Simulation summary

Crystal & Space group & Functional & Result \\
\hline
BaCa₃Ge₂ & #26 & DFT (r2SCAN) & elastic constant (C44) 19.7 GPa; elastic constant (C55) 22.4 GPa; elastic constant (C66) 22.2 GPa \\
ZrAuB & #63 & DFT (r2SCAN) & elastic constant (C44) 120 GPa; elastic constant (C55) 166 GPa; elastic constant (C66) 136 GPa \\
Cr₂O(PO₄) & #15 & r²SCAN+U & elastic constant (C11) 339 GPa; elastic constant (C12) 132 GPa; elastic constant (C13) 115 GPa; elastic constant (C22) 248 GPa; elastic constant (C23) 105 GPa; elastic constant (C33) 210 GPa \\
La₂NiPdZn₄ & #38 & DFT (r2SCAN) & elastic constant (C44) 18.9 GPa; elastic constant (C55) 32.5 GPa; elastic constant (C66) 58.0 GPa \\
Fe₃PdP₂ & #26 & DFT (r2SCAN) & elastic constant (C11) 301 GPa; elastic constant (C12) 121 GPa; elastic constant (C13) 116 GPa; elastic constant (C22) 334 GPa; elastic constant (C23) 133 GPa; elastic constant (C33) 267 GPa \\
Ti5Ru3 & P4/mmm & DFT (r2SCAN) & elastic constant (C11) 379 GPa; elastic constant (C12) 93.8 GPa; elastic constant (C13) 109 GPa; elastic constant (C33) 314 GPa; elastic constant (C44) 84.9 GPa; elastic constant (C66) 74.1 GPa \\
Y(CH₃ON)₂(HCO₂)₃ & #5 & DFT (r2SCAN) & elastic constant (C44) 13.1 GPa; elastic constant (C55) 11.3 GPa; elastic constant (C66) 23.0 GPa; elastic constant (C15) 1.0 GPa; elastic constant (C25) -0.8 GPa; elastic constant (C35) -2.1 GPa \\
BaNiCo2F8 & P-1 & r²SCAN+U & elastic constant (C11) 79.3 GPa; elastic constant (C12) 46.5 GPa; elastic constant (C13) 49.5 GPa; elastic constant (C22) 92.7 GPa; elastic constant (C23) 48.2 GPa; elastic constant (C33) 91.6 GPa \\
YNi₂Zn₃ & #191 & DFT (r2SCAN) & elastic constant (C11) 182 GPa; elastic constant (C12) 70.0 GPa; elastic constant (C13) 93.3 GPa; elastic constant (C33) 204 GPa; elastic constant (C44) 57.1 GPa \\
La2CoGeN & P21/m & DFT (r2SCAN) & elastic constant (C44) 45.6 GPa; elastic constant (C55) 32.0 GPa; elastic constant (C66) 33.8 GPa; elastic constant (C15) 1.6 GPa; elastic constant (C25) -0.7 GPa; elastic constant (C35) -5.9 GPa \\
GdBiO₃ & #8 & DFT (r2SCAN) & elastic constant (C11) 90.7 GPa; elastic constant (C12) 29.7 GPa; elastic constant (C13) 42.3 GPa; elastic constant (C22) 112 GPa; elastic constant (C23) 49.2 GPa; elastic constant (C33) 123 GPa \\
NH4VO2(HPO4) & Pca21 & r²SCAN+rVV10 & elastic constant (C44) 19.0 GPa; elastic constant (C55) 10.9 GPa; elastic constant (C66) 11.4 GPa \\
C₁₄H₂₄Ag₂F₄O₄S₄ & #2 & r²SCAN+rVV10 & elastic constant (C44) 6.6 GPa; elastic constant (C55) 9.6 GPa; elastic constant (C66) 4.4 GPa; elastic constant (C14) 1.0 GPa; elastic constant (C15) 1.0 GPa; elastic constant (C16) 1.1 GPa \\
Sr₃Ge₂N₂ & #11 & DFT (r2SCAN) & elastic constant (C44) 33.3 GPa; elastic constant (C55) 32.6 GPa; elastic constant (C66) 22.8 GPa; elastic constant (C15) -3.7 GPa; elastic constant (C25) -1.8 GPa; elastic constant (C35) -3.4 GPa \\
TlIn₃F₁₀ & #51 & DFT (r2SCAN) & elastic constant (C11) 112 GPa; elastic constant (C12) 3.9 GPa; elastic constant (C13) 0.1 GPa; elastic constant (C22) 182 GPa; elastic constant (C23) 51.2 GPa; elastic constant (C33) 77.1 GPa \\
La4Mg3Ni2 & P2/m & DFT (r2SCAN) & elastic constant (C11) 51.6 GPa; elastic constant (C12) 35.8 GPa; elastic constant (C13) 30.4 GPa; elastic constant (C22) 53.2 GPa; elastic constant (C23) 29.4 GPa; elastic constant (C33) 44.2 GPa \\